Computed values

When In2NAs (P3m1, No. 156) (+3% biaxial (10-10) strain at constant perpendicular cell length) is calculated with GGA-PBEsol, the resistivity at 300 K is 57.5 μΩ cm.
When InB3N4 (P-4m2, No. 115) is calculated with mBEEF, the volume is 7.7 Å³/atom.
When Sr3BAsO3 (P63/mmc, No. 194) is calculated with GGA-PBEsol, the static dielectric constant is 12.6.
We ran HSE on wurtzite ZnTe (P63mc) (+2% biaxial strain in the (11-20) plane) and found that its lowest optical phonon at the zone centre (negative if imaginary) is 44.64 cm⁻¹.